Simulation summary

WMo₂Si₆ (Fmmm, no. 69), (001) surface plane, 13.6 Å film | HSE06 | workfunction: 4.1 eV
CoVS₃ (P2₁/m, no. 11), (100) surface plane, 11.6 Å film | r2SCAN | workfunction: 5.8 eV
MoFe₂Pt₃ (P4/mmm, no. 123), (110) surface plane, 3.8 Å film | PBEsol+SOC | workfunction: 5.0 eV
Ce₂Pd₂In (P4/mbm, no. 127), (100) surface plane, 3.8 Å film | PBEsol | workfunction: 2.7 eV
Hf₂IrCo₂, (100)-cut slab, about 10 Å thick (on the ordered crystal's own axes) | r2SCAN (remark: doubtful) | workfunction: 3.5 eV
CsCl-type LuCd (Pm-3m, no. 221), (110) surface plane, 7.7 Å film | r2SCAN | workfunction: 4.0 eV
MgNbRuAl (F-43m, no. 216), (110) surface plane, 17.7 Å film | HISS | workfunction: 4.3 eV
Sc₄IrCu₂Zn (R-3m, no. 166), (10-10) surface plane, 4.0 Å film | r2SCAN | workfunction: 3.2 eV
Ta₄VGe₃ (I4/mcm, no. 140), (101) surface plane, 11.1 Å film | vdW-DF3-opt1 | workfunction: 4.4 eV
BaMgCu (P4/nmm), (100) surface, 10.8 Å film | r2SCAN | workfunction: 2.8 eV
HfTiAuN (Cmcm, no. 63), (001) surface plane, 6.4 Å film | TM | workfunction: 3.9 eV
FeCoSn₄ (I422, no. 97), (100) surface plane, 9.5 Å film | r2SCAN (remark: doubtful) | workfunction: 4.4 eV